First-principles data

With r²SCAN, we obtain for monoclinic Tl₂Ge₂O₇(111) surface (space group C2/m) a surface energy γ of 0.93 J m⁻².
Calculations on the (013) surface of Lu2Co2Ga (space group Immm) (no spin) with GGA-PBEsol yield a surface energy γ of 1.63 J m⁻².
Calculations on hexagonal Mo₂PtN(20-21) surface (space group P6₃/mmc) with r²SCAN yield a surface energy γ of 2.18 J m⁻².
Calculations on orthorhombic Ba₃SrAg₈Si₄S₁₆(010) surface (space group F222) with r²SCAN+rVV10 yield a surface energy γ of 0.54 J m⁻².
With r²SCAN, we obtain for hexagonal YZr₃N₄(10-11) surface (space group P6₃mc) a surface energy γ of 1.97 J m⁻².
With r²SCAN, we obtain for rhombohedral Ta₉Pt₂C₈(0001) surface (space group R-3m) a surface energy γ of 1.25 J m⁻².
Calculations on hexagonal Zr₂TaAlC₂(10-10) surface (space group P6₃/mmc) with r²SCAN yield a surface energy γ of 1.87 J m⁻².
With r²SCAN+rVV10, we obtain for the (001) surface of BaInAsTe (space group P21/c) a surface energy γ of 0.37 J m⁻².
With r²SCAN, we obtain for the (110) surface of TaNbB2 (space group Pmn21) a surface energy γ of 3.51 J m⁻².
Calculations on orthorhombic Cu₆GaGe(001) surface (space group Pmm2) with r²SCAN yield a surface energy γ of 1.11 J m⁻².
Calculations on tetragonal CuHg₂AlSe₄(103) surface (space group I-4) with r²SCAN+rVV10 yield a surface energy γ of 0.51 J m⁻².
Calculations on the (20-21) surface of Mo5N3 (space group P63/mmc) with r²SCAN yield a surface energy γ of 2.66 J m⁻².